Relaxed structures from a DFT study of these cases:
- a 2-atom In cluster on Ir(111)
- a single In adatom on Ir(111)
- a 3-atom In cluster on Ir(111)
- a 4-atom In cluster on Ir(111)
- a 5-atom In cluster on Ir(111)
- a 6-atom In cluster on Ir(111)

They can include metastable forms and reference structures, such as a clean host or a free molecule. Learned potentials proposed many of the starting structures, and made any amorphous part.

A slab (InIr64), relaxed in r2SCAN+rVV10 with the first 32 atoms held:
65
Lattice="10.8442 0 0 5.4221 9.3913 0 0 0 25.1" pbc="T T F"
Ir 1.356 0.783 2
Ir 4.067 0.783 2
Ir 6.778 0.783 2
Ir 9.489 0.783 2
Ir 2.711 3.13 2
Ir 5.422 3.13 2
Ir 8.133 3.13 2
Ir 10.844 3.13 2
Ir 4.067 5.478 2
Ir 6.778 5.478 2
Ir 9.489 5.478 2
Ir 12.2 5.478 2
Ir 5.422 7.826 2
Ir 8.133 7.826 2
Ir 10.844 7.826 2
Ir 13.555 7.826 2
Ir 2.711 1.565 4.214
Ir 5.422 1.565 4.214
Ir 8.133 1.565 4.214
Ir 10.844 1.565 4.214
Ir 4.067 3.913 4.214
Ir 6.778 3.913 4.214
Ir 9.489 3.913 4.214
Ir 12.2 3.913 4.214
Ir 5.422 6.261 4.214
Ir 8.133 6.261 4.214
Ir 10.844 6.261 4.214
Ir 13.555 6.261 4.214
Ir 6.778 8.609 4.214
Ir 9.489 8.609 4.214
Ir 12.2 8.609 4.214
Ir 14.911 8.609 4.214
Ir 2.71 -0.001 6.391
Ir 8.132 -0.001 6.392
Ir 10.843 0.001 6.39
Ir 4.064 2.348 6.391
Ir 6.779 2.349 6.391
Ir 9.488 2.354 6.393
Ir 12.198 2.354 6.393
Ir 5.421 4.695 6.392
Ir 8.139 4.692 6.393
Ir 10.843 4.695 6.409
Ir 13.547 4.692 6.393
Ir 6.778 7.042 6.39
Ir 9.493 7.039 6.393
Ir 12.193 7.038 6.393
Ir 14.908 7.042 6.39
Ir 10.843 9.389 6.391
Ir 1.359 0.777 8.565
Ir 4.068 0.783 8.565
Ir 6.778 0.783 8.565
Ir 9.486 0.778 8.566
Ir 2.722 3.125 8.568
Ir 5.423 3.13 8.565
Ir 8.124 3.125 8.569
Ir 10.845 3.077 8.591
Ir 4.073 5.478 8.565
Ir 6.772 5.478 8.565
Ir 9.443 5.506 8.59
Ir 12.246 5.505 8.591
Ir 5.423 7.826 8.563
Ir 8.13 7.832 8.566
Ir 10.845 7.838 8.568
Ir 13.559 7.832 8.565
In 10.84 4.695 10.847

A slab (InIr64), relaxed in r2SCAN+rVV10 with the first 32 atoms held:
65
Lattice="10.8442 0 0 5.4221 9.3913 0 0 0 25.1" pbc="T T F"
Ir 1.356 0.783 2
Ir 4.067 0.783 2
Ir 6.778 0.783 2
Ir 9.489 0.783 2
Ir 2.711 3.13 2
Ir 5.422 3.13 2
Ir 8.133 3.13 2
Ir 10.844 3.13 2
Ir 4.067 5.478 2
Ir 6.778 5.478 2
Ir 9.489 5.478 2
Ir 12.2 5.478 2
Ir 5.422 7.826 2
Ir 8.133 7.826 2
Ir 10.844 7.826 2
Ir 13.555 7.826 2
Ir 2.711 1.565 4.214
Ir 5.422 1.565 4.214
Ir 8.133 1.565 4.214
Ir 10.844 1.565 4.214
Ir 4.067 3.913 4.214
Ir 6.778 3.913 4.214
Ir 9.489 3.913 4.214
Ir 12.2 3.913 4.214
Ir 5.422 6.261 4.214
Ir 8.133 6.261 4.214
Ir 10.844 6.261 4.214
Ir 13.555 6.261 4.214
Ir 6.778 8.609 4.214
Ir 9.489 8.609 4.214
Ir 12.2 8.609 4.214
Ir 14.911 8.609 4.214
Ir 2.715 0 6.393
Ir 10.84 0 6.392
Ir 1.356 2.348 6.391
Ir 4.069 2.344 6.392
Ir 6.778 2.349 6.382
Ir 9.486 2.344 6.392
Ir 5.423 4.696 6.391
Ir 8.132 4.696 6.392
Ir 10.846 4.699 6.392
Ir 13.554 4.699 6.392
Ir 4.068 7.043 6.383
Ir 6.778 7.042 6.391
Ir 9.488 7.043 6.382
Ir 12.2 7.052 6.404
Ir 10.852 9.387 6.404
Ir 13.547 9.387 6.404
Ir 1.355 0.781 8.565
Ir 4.052 0.792 8.57
Ir 6.778 0.811 8.596
Ir 9.503 0.792 8.57
Ir 2.712 3.131 8.565
Ir 5.421 3.133 8.563
Ir 8.134 3.133 8.563
Ir 10.843 3.131 8.565
Ir 4.069 5.475 8.563
Ir 6.778 5.478 8.565
Ir 9.486 5.476 8.563
Ir 12.2 5.46 8.569
Ir 5.426 7.826 8.563
Ir 8.13 7.825 8.563
Ir 10.819 7.812 8.593
Ir 13.58 7.811 8.593
In 12.2 8.598 10.893

A slab (InIr64), relaxed in RPBE with the first 32 atoms held:
65
Lattice="10.9924 0 0 5.4962 9.5197 0 0 0 25.4431" pbc="T T F"
Ir 1.375 0.794 2.027
Ir 4.122 0.794 2.027
Ir 6.871 0.794 2.027
Ir 9.619 0.794 2.027
Ir 2.748 3.173 2.027
Ir 5.496 3.173 2.027
Ir 8.244 3.173 2.027
Ir 10.992 3.173 2.027
Ir 4.122 5.553 2.027
Ir 6.871 5.553 2.027
Ir 9.619 5.553 2.027
Ir 12.367 5.553 2.027
Ir 5.496 7.933 2.027
Ir 8.244 7.933 2.027
Ir 10.992 7.933 2.027
Ir 13.74 7.933 2.027
Ir 2.748 1.586 4.272
Ir 5.496 1.586 4.272
Ir 8.244 1.586 4.272
Ir 10.992 1.586 4.272
Ir 4.122 3.966 4.272
Ir 6.871 3.966 4.272
Ir 9.619 3.966 4.272
Ir 12.367 3.966 4.272
Ir 5.496 6.347 4.272
Ir 8.244 6.347 4.272
Ir 10.992 6.347 4.272
Ir 13.74 6.347 4.272
Ir 6.871 8.727 4.272
Ir 9.619 8.727 4.272
Ir 12.367 8.727 4.272
Ir 15.115 8.727 4.272
Ir 0.001 0.001 6.475
Ir 2.749 0 6.476
Ir 8.245 0 6.476
Ir 4.122 2.381 6.475
Ir 6.871 2.38 6.475
Ir 9.62 2.388 6.479
Ir 12.366 2.388 6.478
Ir 5.497 4.76 6.476
Ir 8.252 4.757 6.479
Ir 10.993 4.76 6.492
Ir 13.734 4.757 6.478
Ir 4.121 7.139 6.475
Ir 6.872 7.14 6.475
Ir 9.625 7.135 6.478
Ir 12.361 7.135 6.478
Ir 10.993 9.519 6.475
Ir 1.375 0.788 8.679
Ir 4.122 0.793 8.679
Ir 6.868 0.793 8.678
Ir 9.615 0.788 8.679
Ir 10.992 3.126 8.705
Ir 2.756 3.167 8.68
Ir 5.495 3.172 8.678
Ir 8.234 3.167 8.68
Ir 4.126 5.553 8.679
Ir 6.864 5.553 8.679
Ir 9.577 5.576 8.705
Ir 12.407 5.576 8.705
Ir 5.495 7.932 8.677
Ir 8.241 7.937 8.679
Ir 10.991 7.943 8.68
Ir 13.742 7.937 8.679
In 10.99 4.759 11.082

A slab (InIr64), relaxed in PBEsol with the first 32 atoms held:
65
Lattice="10.834 0 0 5.417 9.3825 0 0 0 25.0764" pbc="T T F"
Ir 1.355 0.782 1.998
Ir 4.063 0.782 1.998
Ir 6.772 0.782 1.998
Ir 9.48 0.782 1.998
Ir 2.708 3.127 1.998
Ir 5.417 3.127 1.998
Ir 8.125 3.127 1.998
Ir 10.834 3.127 1.998
Ir 4.063 5.473 1.998
Ir 6.772 5.473 1.998
Ir 9.48 5.473 1.998
Ir 12.188 5.473 1.998
Ir 5.417 7.819 1.998
Ir 8.125 7.819 1.998
Ir 10.834 7.819 1.998
Ir 13.542 7.819 1.998
Ir 2.708 1.564 4.21
Ir 5.417 1.564 4.21
Ir 8.125 1.564 4.21
Ir 10.834 1.564 4.21
Ir 4.063 3.909 4.21
Ir 6.772 3.909 4.21
Ir 9.48 3.909 4.21
Ir 12.189 3.909 4.21
Ir 5.417 6.255 4.21
Ir 8.125 6.255 4.21
Ir 10.834 6.255 4.21
Ir 13.542 6.255 4.21
Ir 6.772 8.601 4.21
Ir 9.48 8.601 4.21
Ir 12.188 8.601 4.21
Ir 14.897 8.601 4.21
Ir 2.707 -0.001 6.387
Ir 8.124 -0.001 6.387
Ir 10.833 0.001 6.386
Ir 4.06 2.345 6.386
Ir 6.772 2.346 6.386
Ir 9.479 2.352 6.388
Ir 12.187 2.352 6.388
Ir 5.416 4.691 6.387
Ir 8.131 4.688 6.388
Ir 10.832 4.69 6.404
Ir 13.535 4.688 6.388
Ir 6.771 7.035 6.386
Ir 9.484 7.032 6.388
Ir 12.181 7.032 6.388
Ir 14.894 7.036 6.386
Ir 10.833 9.381 6.386
Ir 1.358 0.777 8.555
Ir 4.064 0.782 8.555
Ir 6.771 0.783 8.554
Ir 9.477 0.777 8.555
Ir 2.719 3.122 8.557
Ir 5.418 3.127 8.554
Ir 8.117 3.122 8.559
Ir 10.835 3.074 8.58
Ir 4.069 5.473 8.555
Ir 6.765 5.473 8.555
Ir 9.434 5.501 8.58
Ir 12.235 5.5 8.58
Ir 5.418 7.819 8.553
Ir 8.123 7.824 8.555
Ir 10.835 7.831 8.557
Ir 13.546 7.824 8.555
In 10.83 4.691 10.835

A slab (In2Ir64), relaxed in r2SCAN+rVV10 with the first 32 atoms held:
66
Lattice="10.8442 0 0 5.4221 9.3913 0 0 0 25.1" pbc="T T F"
Ir 1.356 0.783 2
Ir 4.067 0.783 2
Ir 6.778 0.783 2
Ir 9.489 0.783 2
Ir 2.711 3.13 2
Ir 5.422 3.13 2
Ir 8.133 3.13 2
Ir 10.844 3.13 2
Ir 4.067 5.478 2
Ir 6.778 5.478 2
Ir 9.489 5.478 2
Ir 12.2 5.478 2
Ir 5.422 7.826 2
Ir 8.133 7.826 2
Ir 10.844 7.826 2
Ir 13.555 7.826 2
Ir 2.711 1.565 4.214
Ir 5.422 1.565 4.214
Ir 8.133 1.565 4.214
Ir 10.844 1.565 4.214
Ir 4.067 3.913 4.214
Ir 6.778 3.913 4.214
Ir 9.489 3.913 4.214
Ir 12.2 3.913 4.214
Ir 5.422 6.261 4.214
Ir 8.133 6.261 4.214
Ir 10.844 6.261 4.214
Ir 13.555 6.261 4.214
Ir 6.778 8.609 4.214
Ir 9.489 8.609 4.214
Ir 12.2 8.609 4.214
Ir 14.911 8.609 4.214
Ir 5.419 0.006 6.403
Ir 1.362 2.342 6.396
Ir 4.07 2.343 6.403
Ir 6.77 2.344 6.403
Ir 9.485 2.346 6.392
Ir 2.711 4.69 6.39
Ir 5.421 4.697 6.386
Ir 8.129 4.693 6.392
Ir 10.842 4.694 6.391
Ir 4.068 7.045 6.394
Ir 12.195 7.046 6.39
Ir 6.777 7.051 6.393
Ir 9.487 7.052 6.396
Ir 5.428 9.387 6.394
Ir 8.13 9.389 6.398
Ir 13.556 9.39 6.387
Ir 1.317 0.803 8.598
Ir 4.08 0.79 8.582
Ir 6.801 0.767 8.6
Ir 9.486 0.784 8.565
Ir 8.151 3.14 8.566
Ir 10.842 3.134 8.565
Ir 2.699 3.153 8.573
Ir 5.421 3.159 8.599
Ir 4.065 5.482 8.564
Ir 6.778 5.476 8.565
Ir 9.491 5.475 8.565
Ir 12.202 5.479 8.564
Ir 5.411 7.82 8.568
Ir 8.131 7.783 8.598
Ir 10.857 7.804 8.573
Ir 13.557 7.823 8.564
In 5.465 1.593 10.899
In 8.098 9.372 10.876

A slab (In2Ir64), relaxed in r2SCAN+rVV10 with the first 32 atoms held:
66
Lattice="10.8442 0 0 5.4221 9.3913 0 0 0 25.1" pbc="T T F"
Ir 1.356 0.783 2
Ir 4.067 0.783 2
Ir 6.778 0.783 2
Ir 9.489 0.783 2
Ir 2.711 3.13 2
Ir 5.422 3.13 2
Ir 8.133 3.13 2
Ir 10.844 3.13 2
Ir 4.067 5.478 2
Ir 6.778 5.478 2
Ir 9.489 5.478 2
Ir 12.2 5.478 2
Ir 5.422 7.826 2
Ir 8.133 7.826 2
Ir 10.844 7.826 2
Ir 13.555 7.826 2
Ir 2.711 1.565 4.214
Ir 5.422 1.565 4.214
Ir 8.133 1.565 4.214
Ir 10.844 1.565 4.214
Ir 4.067 3.913 4.214
Ir 6.778 3.913 4.214
Ir 9.489 3.913 4.214
Ir 12.2 3.913 4.214
Ir 5.422 6.261 4.214
Ir 8.133 6.261 4.214
Ir 10.844 6.261 4.214
Ir 13.555 6.261 4.214
Ir 6.778 8.609 4.214
Ir 9.489 8.609 4.214
Ir 12.2 8.609 4.214
Ir 14.911 8.609 4.214
Ir 2.708 0.001 6.39
Ir 6.774 2.346 6.393
Ir 9.492 2.345 6.395
Ir 4.061 2.354 6.394
Ir 12.2 2.353 6.396
Ir 5.417 4.697 6.389
Ir 8.132 4.696 6.393
Ir 10.85 4.693 6.389
Ir 13.554 4.701 6.412
Ir 6.769 7.043 6.394
Ir 9.489 7.042 6.391
Ir 12.21 7.037 6.394
Ir 14.904 7.04 6.412
Ir 10.843 9.389 6.392
Ir 13.559 9.387 6.39
Ir 16.26 9.386 6.396
Ir 1.359 0.781 8.567
Ir 4.071 0.777 8.563
Ir 6.775 0.788 8.566
Ir 9.488 0.798 8.568
Ir 2.714 3.084 8.6
Ir 5.437 3.124 8.566
Ir 8.132 3.132 8.564
Ir 10.832 3.126 8.567
Ir 4.1 5.459 8.599
Ir 6.792 5.471 8.566
Ir 9.484 5.478 8.565
Ir 12.153 5.498 8.594
Ir 5.464 7.847 8.598
Ir 8.141 7.827 8.562
Ir 10.838 7.83 8.566
Ir 13.516 7.859 8.593
In 13.446 4.555 10.883
In 14.982 7.205 10.882

A slab (In2Ir64), relaxed in RPBE with the first 32 atoms held:
66
Lattice="10.9924 0 0 5.4962 9.5197 0 0 0 25.4431" pbc="T T F"
Ir 1.375 0.794 2.027
Ir 4.122 0.794 2.027
Ir 6.871 0.794 2.027
Ir 9.619 0.794 2.027
Ir 2.748 3.173 2.027
Ir 5.496 3.173 2.027
Ir 8.244 3.173 2.027
Ir 10.992 3.173 2.027
Ir 4.122 5.553 2.027
Ir 6.871 5.553 2.027
Ir 9.619 5.553 2.027
Ir 12.367 5.553 2.027
Ir 5.496 7.933 2.027
Ir 8.244 7.933 2.027
Ir 10.992 7.933 2.027
Ir 13.74 7.933 2.027
Ir 2.748 1.586 4.272
Ir 5.496 1.586 4.272
Ir 8.244 1.586 4.272
Ir 10.992 1.586 4.272
Ir 4.122 3.966 4.272
Ir 6.871 3.966 4.272
Ir 9.619 3.966 4.272
Ir 12.367 3.966 4.272
Ir 5.496 6.347 4.272
Ir 8.244 6.347 4.272
Ir 10.992 6.347 4.272
Ir 13.74 6.347 4.272
Ir 6.871 8.727 4.272
Ir 9.619 8.727 4.272
Ir 12.367 8.727 4.272
Ir 15.115 8.727 4.272
Ir 2.747 -0.001 6.486
Ir 5.493 0.006 6.49
Ir 8.245 0 6.471
Ir 1.382 2.376 6.479
Ir 4.126 2.374 6.49
Ir 6.864 2.376 6.487
Ir 9.616 2.379 6.476
Ir 2.749 4.755 6.475
Ir 5.497 4.761 6.471
Ir 8.242 4.758 6.475
Ir 10.992 4.76 6.475
Ir 4.125 7.141 6.478
Ir 6.871 7.147 6.478
Ir 9.618 7.149 6.479
Ir 12.363 7.143 6.475
Ir 5.503 9.517 6.479
Ir 1.339 0.812 8.708
Ir 4.134 0.8 8.713
Ir 6.891 0.779 8.711
Ir 9.616 0.795 8.679
Ir 2.736 3.193 8.684
Ir 5.495 3.199 8.71
Ir 8.261 3.183 8.679
Ir 10.99 3.176 8.678
Ir 9.62 5.55 8.678
Ir 4.12 5.556 8.677
Ir 6.87 5.551 8.679
Ir 12.368 5.554 8.677
Ir 5.485 7.927 8.68
Ir 8.243 7.893 8.708
Ir 11.003 7.912 8.684
Ir 13.742 7.93 8.677
In 5.599 1.646 11.124
In 8.145 9.463 11.102

A slab (In2Ir64), relaxed in PBEsol with the first 32 atoms held:
66
Lattice="10.834 0 0 5.417 9.3825 0 0 0 25.0764" pbc="T T F"
Ir 1.355 0.782 1.998
Ir 4.063 0.782 1.998
Ir 6.772 0.782 1.998
Ir 9.48 0.782 1.998
Ir 2.708 3.127 1.998
Ir 5.417 3.127 1.998
Ir 8.125 3.127 1.998
Ir 10.834 3.127 1.998
Ir 4.063 5.473 1.998
Ir 6.772 5.473 1.998
Ir 9.48 5.473 1.998
Ir 12.188 5.473 1.998
Ir 5.417 7.819 1.998
Ir 8.125 7.819 1.998
Ir 10.834 7.819 1.998
Ir 13.542 7.819 1.998
Ir 2.708 1.564 4.21
Ir 5.417 1.564 4.21
Ir 8.125 1.564 4.21
Ir 10.834 1.564 4.21
Ir 4.063 3.909 4.21
Ir 6.772 3.909 4.21
Ir 9.48 3.909 4.21
Ir 12.189 3.909 4.21
Ir 5.417 6.255 4.21
Ir 8.125 6.255 4.21
Ir 10.834 6.255 4.21
Ir 13.542 6.255 4.21
Ir 6.772 8.601 4.21
Ir 9.48 8.601 4.21
Ir 12.188 8.601 4.21
Ir 14.897 8.601 4.21
Ir 5.414 0.006 6.398
Ir 1.361 2.339 6.392
Ir 4.066 2.34 6.398
Ir 6.764 2.341 6.399
Ir 9.476 2.343 6.387
Ir 2.708 4.686 6.386
Ir 5.416 4.693 6.382
Ir 8.122 4.689 6.387
Ir 10.832 4.69 6.386
Ir 4.064 7.038 6.389
Ir 6.771 7.045 6.389
Ir 9.478 7.046 6.392
Ir 12.183 7.039 6.386
Ir 5.423 9.378 6.389
Ir 8.122 9.381 6.394
Ir 13.543 9.381 6.382
Ir 1.316 0.802 8.588
Ir 4.076 0.789 8.572
Ir 6.795 0.766 8.59
Ir 9.477 0.783 8.555
Ir 2.696 3.15 8.563
Ir 8.143 3.138 8.556
Ir 10.832 3.131 8.555
Ir 5.416 3.156 8.589
Ir 4.061 5.476 8.553
Ir 6.771 5.471 8.555
Ir 9.482 5.47 8.555
Ir 12.19 5.474 8.554
Ir 5.406 7.812 8.557
Ir 8.124 7.775 8.588
Ir 10.847 7.797 8.562
Ir 13.545 7.816 8.553
In 5.459 1.591 10.886
In 8.091 9.364 10.864

A slab (In3Ir64), relaxed in r2SCAN+rVV10 with the first 32 atoms held:
67
Lattice="10.8442 0 0 5.4221 9.3913 0 0 0 25.1" pbc="T T F"
Ir 1.356 0.783 2
Ir 4.067 0.783 2
Ir 6.778 0.783 2
Ir 9.489 0.783 2
Ir 2.711 3.13 2
Ir 5.422 3.13 2
Ir 8.133 3.13 2
Ir 10.844 3.13 2
Ir 4.067 5.478 2
Ir 6.778 5.478 2
Ir 9.489 5.478 2
Ir 12.2 5.478 2
Ir 5.422 7.826 2
Ir 8.133 7.826 2
Ir 10.844 7.826 2
Ir 13.555 7.826 2
Ir 2.711 1.565 4.214
Ir 5.422 1.565 4.214
Ir 8.133 1.565 4.214
Ir 10.844 1.565 4.214
Ir 4.067 3.913 4.214
Ir 6.778 3.913 4.214
Ir 9.489 3.913 4.214
Ir 12.2 3.913 4.214
Ir 5.422 6.261 4.214
Ir 8.133 6.261 4.214
Ir 10.844 6.261 4.214
Ir 13.555 6.261 4.214
Ir 6.778 8.609 4.214
Ir 9.489 8.609 4.214
Ir 12.2 8.609 4.214
Ir 14.911 8.609 4.214
Ir 1.356 2.348 6.392
Ir 4.066 2.347 6.388
Ir 6.777 2.348 6.392
Ir 9.489 2.355 6.392
Ir 2.71 4.696 6.388
Ir 5.423 4.696 6.388
Ir 8.131 4.705 6.395
Ir 10.846 4.704 6.394
Ir 4.066 7.043 6.392
Ir 6.784 7.037 6.395
Ir 9.488 7.043 6.436
Ir 12.193 7.037 6.395
Ir 5.428 9.388 6.392
Ir 8.142 9.389 6.395
Ir 10.835 9.389 6.395
Ir 13.549 9.388 6.392
Ir 1.338 0.791 8.567
Ir 4.066 0.822 8.595
Ir 6.794 0.791 8.566
Ir 9.489 0.783 8.563
Ir 2.711 3.131 8.561
Ir 5.422 3.13 8.56
Ir 8.133 3.111 8.567
Ir 10.843 3.111 8.567
Ir 9.489 5.447 8.616
Ir 4.067 5.478 8.56
Ir 6.743 5.458 8.595
Ir 12.234 5.458 8.595
Ir 5.406 7.836 8.567
Ir 8.107 7.841 8.616
Ir 10.871 7.842 8.616
Ir 13.571 7.836 8.566
In 7.918 6.132 10.915
In 11.064 6.136 10.916
In 9.486 8.862 10.917

A slab (In3Ir64), relaxed in r2SCAN+rVV10 with the first 32 atoms held:
67
Lattice="10.8442 0 0 5.4221 9.3913 0 0 0 25.1" pbc="T T F"
Ir 1.356 0.783 2
Ir 4.067 0.783 2
Ir 6.778 0.783 2
Ir 9.489 0.783 2
Ir 2.711 3.13 2
Ir 5.422 3.13 2
Ir 8.133 3.13 2
Ir 10.844 3.13 2
Ir 4.067 5.478 2
Ir 6.778 5.478 2
Ir 9.489 5.478 2
Ir 12.2 5.478 2
Ir 5.422 7.826 2
Ir 8.133 7.826 2
Ir 10.844 7.826 2
Ir 13.555 7.826 2
Ir 2.711 1.565 4.214
Ir 5.422 1.565 4.214
Ir 8.133 1.565 4.214
Ir 10.844 1.565 4.214
Ir 4.067 3.913 4.214
Ir 6.778 3.913 4.214
Ir 9.489 3.913 4.214
Ir 12.2 3.913 4.214
Ir 5.422 6.261 4.214
Ir 8.133 6.261 4.214
Ir 10.844 6.261 4.214
Ir 13.555 6.261 4.214
Ir 6.778 8.609 4.214
Ir 9.489 8.609 4.214
Ir 12.2 8.609 4.214
Ir 14.911 8.609 4.214
Ir 8.133 0.006 6.393
Ir 10.841 0.005 6.394
Ir 4.065 2.351 6.393
Ir 6.785 2.352 6.394
Ir 9.488 2.355 6.41
Ir 12.19 2.352 6.394
Ir 5.428 4.693 6.393
Ir 8.139 4.692 6.41
Ir 10.835 4.691 6.408
Ir 13.547 4.693 6.393
Ir 4.065 7.043 6.388
Ir 6.781 7.038 6.393
Ir 9.488 7.034 6.394
Ir 12.193 7.038 6.393
Ir 8.127 9.388 6.393
Ir 10.846 9.388 6.394
Ir 9.488 0.736 8.596
Ir 1.372 0.774 8.566
Ir 4.067 0.783 8.562
Ir 6.763 0.775 8.566
Ir 2.728 3.122 8.566
Ir 5.408 3.121 8.566
Ir 8.099 3.11 8.615
Ir 10.88 3.11 8.614
Ir 4.067 5.482 8.559
Ir 6.737 5.501 8.596
Ir 9.489 5.52 8.614
Ir 12.24 5.501 8.594
Ir 5.42 7.825 8.56
Ir 8.134 7.844 8.566
Ir 10.846 7.845 8.566
Ir 13.559 7.825 8.559
In 9.493 2.094 10.908
In 7.913 4.822 10.908
In 11.064 4.825 10.907

A slab (In3Ir64), relaxed in RPBE with the first 32 atoms held:
67
Lattice="10.9924 0 0 5.4962 9.5197 0 0 0 25.4431" pbc="T T F"
Ir 1.375 0.794 2.027
Ir 4.122 0.794 2.027
Ir 6.871 0.794 2.027
Ir 9.619 0.794 2.027
Ir 2.748 3.173 2.027
Ir 5.496 3.173 2.027
Ir 8.244 3.173 2.027
Ir 10.992 3.173 2.027
Ir 4.122 5.553 2.027
Ir 6.871 5.553 2.027
Ir 9.619 5.553 2.027
Ir 12.367 5.553 2.027
Ir 5.496 7.933 2.027
Ir 8.244 7.933 2.027
Ir 10.992 7.933 2.027
Ir 13.74 7.933 2.027
Ir 2.748 1.586 4.272
Ir 5.496 1.586 4.272
Ir 8.244 1.586 4.272
Ir 10.992 1.586 4.272
Ir 4.122 3.966 4.272
Ir 6.871 3.966 4.272
Ir 9.619 3.966 4.272
Ir 12.367 3.966 4.272
Ir 5.496 6.347 4.272
Ir 8.244 6.347 4.272
Ir 10.992 6.347 4.272
Ir 13.74 6.347 4.272
Ir 6.871 8.727 4.272
Ir 9.619 8.727 4.272
Ir 12.367 8.727 4.272
Ir 15.115 8.727 4.272
Ir 8.247 0.007 6.478
Ir 10.992 0.007 6.478
Ir 4.123 2.385 6.477
Ir 6.88 2.386 6.48
Ir 9.618 2.389 6.494
Ir 12.357 2.386 6.48
Ir 5.503 4.759 6.478
Ir 8.252 4.755 6.494
Ir 10.986 4.756 6.494
Ir 13.735 4.759 6.478
Ir 4.123 7.14 6.471
Ir 6.876 7.136 6.477
Ir 9.619 7.129 6.48
Ir 12.362 7.135 6.478
Ir 8.242 9.519 6.477
Ir 10.997 9.518 6.477
Ir 1.389 0.785 8.678
Ir 4.122 0.793 8.675
Ir 6.855 0.785 8.678
Ir 9.619 0.753 8.712
Ir 2.762 3.164 8.678
Ir 5.481 3.165 8.678
Ir 8.212 3.154 8.731
Ir 11.025 3.155 8.731
Ir 4.122 5.556 8.672
Ir 6.836 5.574 8.712
Ir 9.618 5.591 8.731
Ir 12.402 5.574 8.712
Ir 5.493 7.931 8.672
Ir 10.991 7.95 8.678
Ir 13.743 7.931 8.673
Ir 8.245 7.95 8.678
In 9.62 2.079 11.122
In 7.983 4.909 11.122
In 11.252 4.912 11.123

A slab (In3Ir64), relaxed in PBEsol with the first 32 atoms held:
67
Lattice="10.834 0 0 5.417 9.3825 0 0 0 25.0764" pbc="T T F"
Ir 1.355 0.782 1.998
Ir 4.063 0.782 1.998
Ir 6.772 0.782 1.998
Ir 9.48 0.782 1.998
Ir 2.708 3.127 1.998
Ir 5.417 3.127 1.998
Ir 8.125 3.127 1.998
Ir 10.834 3.127 1.998
Ir 4.063 5.473 1.998
Ir 6.772 5.473 1.998
Ir 9.48 5.473 1.998
Ir 12.188 5.473 1.998
Ir 5.417 7.819 1.998
Ir 8.125 7.819 1.998
Ir 10.834 7.819 1.998
Ir 13.542 7.819 1.998
Ir 2.708 1.564 4.21
Ir 5.417 1.564 4.21
Ir 8.125 1.564 4.21
Ir 10.834 1.564 4.21
Ir 4.063 3.909 4.21
Ir 6.772 3.909 4.21
Ir 9.48 3.909 4.21
Ir 12.189 3.909 4.21
Ir 5.417 6.255 4.21
Ir 8.125 6.255 4.21
Ir 10.834 6.255 4.21
Ir 13.542 6.255 4.21
Ir 6.772 8.601 4.21
Ir 9.48 8.601 4.21
Ir 12.188 8.601 4.21
Ir 14.897 8.601 4.21
Ir 8.128 0.006 6.39
Ir 10.833 0.006 6.39
Ir 6.778 2.35 6.39
Ir 12.182 2.35 6.39
Ir 4.063 2.35 6.389
Ir 9.48 2.353 6.405
Ir 5.423 4.69 6.39
Ir 8.132 4.688 6.405
Ir 10.829 4.688 6.406
Ir 13.537 4.69 6.39
Ir 4.063 7.037 6.384
Ir 6.776 7.033 6.39
Ir 9.48 7.029 6.39
Ir 12.185 7.033 6.39
Ir 8.123 9.381 6.389
Ir 10.838 9.381 6.389
Ir 9.479 0.737 8.587
Ir 1.369 0.772 8.557
Ir 4.062 0.782 8.553
Ir 6.755 0.772 8.557
Ir 2.723 3.118 8.557
Ir 5.401 3.119 8.557
Ir 8.09 3.107 8.6
Ir 10.869 3.107 8.6
Ir 4.062 5.476 8.551
Ir 6.732 5.496 8.587
Ir 9.479 5.513 8.6
Ir 12.227 5.496 8.588
Ir 5.413 7.817 8.551
Ir 8.125 7.837 8.557
Ir 10.833 7.836 8.557
Ir 13.545 7.817 8.551
In 9.481 2.098 10.901
In 7.91 4.814 10.901
In 11.046 4.816 10.902

A slab (In4Ir64), relaxed in r2SCAN+rVV10 with the first 32 atoms held:
68
Lattice="10.8442 0 0 5.4221 9.3913 0 0 0 25.1" pbc="T T F"
Ir 1.356 0.783 2
Ir 4.067 0.783 2
Ir 6.778 0.783 2
Ir 9.489 0.783 2
Ir 2.711 3.13 2
Ir 5.422 3.13 2
Ir 8.133 3.13 2
Ir 10.844 3.13 2
Ir 4.067 5.478 2
Ir 6.778 5.478 2
Ir 9.489 5.478 2
Ir 12.2 5.478 2
Ir 5.422 7.826 2
Ir 8.133 7.826 2
Ir 10.844 7.826 2
Ir 13.555 7.826 2
Ir 2.711 1.565 4.214
Ir 5.422 1.565 4.214
Ir 8.133 1.565 4.214
Ir 10.844 1.565 4.214
Ir 4.067 3.913 4.214
Ir 6.778 3.913 4.214
Ir 9.489 3.913 4.214
Ir 12.2 3.913 4.214
Ir 5.422 6.261 4.214
Ir 8.133 6.261 4.214
Ir 10.844 6.261 4.214
Ir 13.555 6.261 4.214
Ir 6.778 8.609 4.214
Ir 9.489 8.609 4.214
Ir 12.2 8.609 4.214
Ir 14.911 8.609 4.214
Ir 5.418 0.006 6.396
Ir 8.137 0.006 6.397
Ir 4.076 2.345 6.402
Ir 6.777 2.346 6.411
Ir 9.478 2.345 6.402
Ir 12.199 2.352 6.393
Ir 2.719 4.69 6.397
Ir 5.425 4.697 6.398
Ir 8.13 4.697 6.398
Ir 10.835 4.69 6.397
Ir 4.07 7.041 6.394
Ir 6.777 7.037 6.397
Ir 9.484 7.041 6.394
Ir 12.199 7.047 6.392
Ir 5.42 9.388 6.392
Ir 8.134 9.388 6.392
Ir 1.356 0.782 8.563
Ir 4.04 0.762 8.605
Ir 6.778 0.769 8.613
Ir 9.516 0.761 8.606
Ir 2.685 3.129 8.569
Ir 5.407 3.127 8.591
Ir 8.148 3.127 8.591
Ir 10.87 3.129 8.569
Ir 4.033 5.502 8.603
Ir 6.777 5.507 8.618
Ir 9.521 5.502 8.603
Ir 12.199 5.485 8.564
Ir 5.423 7.837 8.564
Ir 8.132 7.837 8.564
Ir 10.85 7.814 8.564
Ir 13.548 7.814 8.564
In 5.238 1.53 10.913
In 8.318 1.532 10.914
In 5.23 4.754 10.912
In 8.316 4.755 10.91
